| crystal | symmetry | case | functional | remark | result |
|---|---|---|---|---|---|
| Si-I | - | tin at a substitutional site neighboring selenium at a substitutional site, charge +1, spin 1/2, about C3v symmetry, nucleus: Si with 4 Si at 2.35 to 2.36 Å, 3.87 Å from the atom with the most spin, mean of 3 alike | HSE06 hybrid DFT | probably depends on the cell's size | net unpaired spin inside the atomic Voronoi polyhedron 0.007 electrons; local s-channel spin population (PAW-sphere projection) 0.001 electrons; p contribution to the site's PAW-sphere spin magnetisation 0.001 electrons |
| sapphire (Al2O3) | - | zirconium atom occupying an aluminum lattice site neighboring a fluorine atom occupying an oxygen lattice site, charge +1, spin 1/2, about C1 symmetry, nucleus: Zr with 5 O at 1.99 to 2.16 Å and 1 F at 2.12 Å, part of the defect and with the most spin | HSE06 hybrid DFT | - | net unpaired spin inside the atomic Voronoi polyhedron 0.678 electrons; local s-channel spin population (PAW-sphere projection) 0.055 electrons; p contribution to the site's PAW-sphere spin magnetisation -0.002 electrons; atomic d spin population ρ_d (PAW sphere) 0.539 electrons; N_f↑ − N_f↓ in the atom's PAW sphere 0.001 electrons |
| C | Fd-3m, #227 | carbon interstitial neighboring aluminum at a substitutional site, charge 0, spin 1/2, about C1 symmetry, nucleus: C with 4 C at 1.50 to 1.56 Å, 2.18 Å from the atom with the most spin | r2SCAN on HSE06 geometries | - | net unpaired spin inside the atomic Voronoi polyhedron 0.035 electrons |
| zinc-blende GaP | F-43m, #216 | phosphorus monovacancy neighboring a cadmium atom occupying a gallium lattice site, charge +1, spin 1/2, about Cs symmetry, nucleus: Cd with 3 P at 2.49 Å, part of the defect, 3.96 Å from the atom with the most spin | HSE06 hybrid DFT | this charge is never the stable one | net unpaired spin inside the atomic Voronoi polyhedron 0.132 electrons; local s-channel spin population (PAW-sphere projection) 0.004 electrons; p contribution to the site's PAW-sphere spin magnetisation 0.027 electrons |
| hexagonal La2O3 | - | strontium atom occupying a lanthanum lattice site neighboring a nitrogen atom occupying an oxygen lattice site, charge +3, spin 1/2, on the O site with 4 La at a mean 2.39 Å, about C1 symmetry, nucleus: La with 6 O at 2.36 to 2.60 Å and 1 N at 2.68 Å, 2.68 Å from the atom with the most spin, mean of 2 alike | PBEsol on HSE06 geometries | - | net unpaired spin inside the atomic Voronoi polyhedron 0.005 electrons |
| sinoite (Si2N2O) | - | nickel atom occupying a silicon lattice site, charge +1, spin 5/2, about C1 symmetry, nucleus: Si with 1 O at 1.61 Å and 3 N at 1.71 to 1.76 Å, 3.12 Å from the atom with the most spin | DD-PBE0 on HSE06 geometries | - | net unpaired spin inside the atomic Voronoi polyhedron 0.005 electrons |
| HfZrO4 | Pc, #7 | lanthanum atom occupying a hafnium lattice site neighboring a carbon atom occupying an oxygen lattice site, polar orthorhombic phase, Hf and Zr in alternate (001) planes, charge 0, spin 1/2, on the O site with 2 Hf and 2 Zr at a mean 2.19 Å, about C1 symmetry, nucleus: Zr with 7 O at 2.00 to 2.58 Å and 1 C at 2.15 Å, 2.15 Å from the atom with the most spin | HSE06 hybrid DFT | this charge is never the stable one | net unpaired spin inside the atomic Voronoi polyhedron 0.002 electrons; local s-channel spin population (PAW-sphere projection) -0.002 electrons; atomic d spin population ρ_d (PAW sphere) -0.001 electrons |
| wurtzite AlN | P6_3mc, #186 | nitrogen monovacancy neighboring a boron atom occupying an aluminum lattice site, charge +2, spin 1/2, about Cs symmetry, nucleus: Al with 4 N at 1.88 to 1.91 Å, 3.0 Å from the atom with the most spin, mean of 2 alike | r2SCAN on HSE06 geometries | - | net unpaired spin inside the atomic Voronoi polyhedron 0.005 electrons |
| o-HfO2 | Pca2_1, #29 | tantalum atom occupying a hafnium lattice site neighboring a nitrogen atom occupying an oxygen lattice site, charge +1, spin 1/2, on the O site with 3 Hf at a mean 2.10 Å, about C1 symmetry, nucleus: Hf with 6 O at 2.03 to 2.24 Å and 1 N at 2.25 Å, 2.25 Å from the atom with the most spin | PBEsol on HSE06 geometries | the electron may be partly the host's own | net unpaired spin inside the atomic Voronoi polyhedron -0.005 electrons |
| zinc-blende SiGe | F-43m, #216 | cadmium atom occupying a silicon lattice site, an ordered alloy, charge -1, spin 1/2, about Cs symmetry, nucleus: Cd with 4 Ge at 2.51 to 2.63 Å, part of the defect, 2.63 Å from the atom with the most spin | r2SCAN on HSE06 geometries | sensitive to the k-mesh | net unpaired spin inside the atomic Voronoi polyhedron 0.091 electrons |
| 4H-SiC | P6_3mc, #186 | carbon on the silicon site neighboring an aluminum atom occupying a silicon lattice site, 4H polytype, charge 0, spin 1/2, on the quasi-cubic site of Si and the quasi-cubic site of Si, about C1 symmetry, nucleus: Si with 4 C at 1.86 to 1.94 Å, 1.94 Å from the atom with the most spin | DD-PBE0 on HSE06 geometries | - | net unpaired spin inside the atomic Voronoi polyhedron 0.003 electrons |
| monoclinic ZrO2 | - | technetium atom occupying a zirconium lattice site, charge +1, spin 1, about C1 symmetry, nucleus: Zr with 7 O at 2.04 to 2.28 Å, 3.43 Å from the atom with the most spin | r2SCAN on HSE06 geometries | - | net unpaired spin inside the atomic Voronoi polyhedron 0.005 electrons |
| β-Ga2O3 | C2/m, #12 | zinc atom occupying a gallium lattice site neighboring a titanium atom occupying a gallium lattice site, charge +1, spin 1/2, on the Ga site with 4 O at a mean 1.84 Å and the Ga site with 6 O at a mean 2.00 Å, about C1 symmetry, nucleus: Ga with 6 O at 1.93 to 2.07 Å, 2.04 Å from the atom with the most spin | PBEsol on HSE06 geometries | - | net unpaired spin inside the atomic Voronoi polyhedron -0.004 electrons |
| hafnon (HfSiO4) | - | vanadium atom occupying a hafnium lattice site, charge 0, spin 1/2, about D2d symmetry, nucleus: Si with 4 O at 1.63 Å, 2.94 Å from the atom with the most spin, mean of 2 alike | HSE06 hybrid DFT | - | net unpaired spin inside the atomic Voronoi polyhedron 0.000 electrons |
| rutile TiO2 | P42/mnm | F on O's site next to F on O's site, charge 0, spin 1, about C2 symmetry, nucleus: Ti with 6 O at 1.87 to 2.03 Å, 2.87 Å from the atom with the most spin, mean of 2 alike | PBEsol on HSE06 geometries | - | net unpaired spin inside the atomic Voronoi polyhedron 0.110 electrons |
| MgO | Fm-3m | Ti on Mg's site next to a vacancy of Mg, charge +2, spin 1, about C2v symmetry, nucleus: Ti with 6 O at 1.88 to 2.10 Å, part of the defect, 4.58 Å from the atom with the most spin | HSE06 hybrid DFT | HSE06, which gave the structure, may spread the hole too far | net unpaired spin inside the atomic Voronoi polyhedron -0.002 electrons; atomic d spin population ρ_d (PAW sphere) -0.002 electrons |
| rutile SnO2 | P42/mnm | Re on Sn's site, charge +2, spin 1/2, about D2h symmetry, nucleus: Sn with 6 O at 2.04 to 2.17 Å, 3.76 Å from the atom with the most spin, mean of 4 alike | r2SCAN on HSE06 geometries | - | net unpaired spin inside the atomic Voronoi polyhedron 0.004 electrons |
| zinc-blende GaAs | F-43m, #216 | gallium monovacancy neighboring a silicon atom occupying an arsenic lattice site, charge -1, spin 1/2, about Cs symmetry, nucleus: Ga with 4 As at 2.45 to 2.47 Å, 2.46 Å from the atom with the most spin, mean of 2 alike | HSE06 hybrid DFT | this charge is never the stable one | net unpaired spin inside the atomic Voronoi polyhedron 0.020 electrons; local s-channel spin population (PAW-sphere projection) -0.003 electrons; p contribution to the site's PAW-sphere spin magnetisation 0.006 electrons; atomic d spin population ρ_d (PAW sphere) 0.009 electrons |
| alpha-Ge | - | single vacancy neighboring sulfur at a substitutional site, at the measured lattice, charge +1, spin 1/2, about Cs symmetry, nucleus: Ge with 4 Ge at 2.44 to 2.48 Å, 2.48 Å from the atom with the most spin, mean of 2 alike | HSE06 hybrid DFT | probably depends on the cell's size; sensitive to the k-mesh | net unpaired spin inside the atomic Voronoi polyhedron 0.047 electrons; local s-channel spin population (PAW-sphere projection) 0.002 electrons; p contribution to the site's PAW-sphere spin magnetisation 0.020 electrons; atomic d spin population ρ_d (PAW sphere) 0.003 electrons |
| wurtzite GaN | P63mc | Mn on Ga's site next to interstitial Be, charge +2, spin 2, about Cs symmetry, nucleus: Ga with 4 N at 1.92 to 1.95 Å, 3.24 Å from the atom with the most spin, mean of 2 alike | PBEsol on HSE06 geometries | - | net unpaired spin inside the atomic Voronoi polyhedron 0.016 electrons |